Computed values

PET-MAD gives rhombohedral TiVC2 [R-3m, No. 166] (temperature: 3200) a thermal expansion anisotropy (α_max − α_min along the cell axes) from 300 K to 3200 K in MD with a universal potential of 0.7 ppm/°C.